Calculations on CH$_3$OH on the (0001) surface of ruthenium precovered with 5.9 CH$_3$ species per nm² (1.02 nm² cell) with rev-vdW-DF2 yield a net Bader charge of the adsorbate of 0.01 e, a change in surface work function after adsorption of -0.17 eV and a largest harmonic frequency of the adsorbed species of 3506 cm^-1.
Calculations on Rh(MeCp)(chd) adsorbed on Rh(111) precovered with 1.3 (MeCp) per nm² (1.57 nm² cell, chd: 1,3-cyclohexadiene) with rev-vdW-DF2 yield a net Bader charge of the adsorbate of 0.11 e, a change in surface work function after adsorption of -0.74 eV and a largest harmonic frequency of the adsorbed species of 3125 cm^-1.
Calculations on SiH3SiH2SiH2 adsorbed on Si-terminated NbSi2(10-12) precovered with 7.8 CH3O per nm² (1.53 nm² cell) with rev-vdW-DF2 (remark: the surface itself rearranges; the layer rearranges into a higher form than its reference, and a lower one may exist) yield a net Bader charge of the adsorbate of -0.64 e, a change in surface work function after adsorption of 0.32 eV and a largest harmonic frequency of the adsorbed species of 2174 cm^-1.
With rev-vdW-DF2, we obtain for Ru(dmbd)(CO)2 adsorbed on Al/Ru-terminated RuAl(110) (dmbd: 2,3-dimethylbutadiene) a net Bader charge of the adsorbate of -1.63 e, a ΔWF on adsorption, 1.77 nm² per adsorbate of -0.48 eV and a largest harmonic frequency of the adsorbed species of 3117 cm^-1.
With rev-vdW-DF2, we obtain for C$_2$H$_4$ on Al/Rh-terminated RhAl(110) at an initial Al adatom coverage of 11.9 × 10¹⁴ cm⁻² (1.01 nm² cell) a net Bader charge of the adsorbate of -1.30 e, a change in surface work function after adsorption of 0.01 eV and a largest harmonic frequency of the adsorbed species of 2968 cm^-1.
Calculations on CH$_2$CH$_2$OH on iridium(111) with a Me-amd precoverage of 2.5 per nm² (1.61 nm² cell, Me-amd: N,N'-dimethylacetamidinate) with rev-vdW-DF2 yield a net Bader charge of the adsorbate of -0.19 e, a change in surface work function after adsorption of -0.08 eV and a largest harmonic frequency of the adsorbed species of 3392 cm^-1.
With rev-vdW-DF2, we obtain for AlClF adsorbate on D0₂₃-type ZrAl$_3$(110), Al termination a net Bader charge of the adsorbate of -0.71 e, a ΔWF on adsorption, 1.47 nm² per adsorbate of 0.39 eV and a largest harmonic frequency of the adsorbed species of 510 cm^-1.
Calculations on CoH(PF$_3$)$_4$ adsorbed on a silicon-terminated CoSi$_2$(111) slab precovered with 6.1 cobalt atoms per nm² (1.49 nm² cell) with rev-vdW-DF2 (remark: an adsorbed state may be short-lived) yield a net Bader charge of the adsorbate of -0.34 e, a change in surface work function after adsorption of 0.00 eV and a largest harmonic frequency of the adsorbed species of 1414 cm^-1.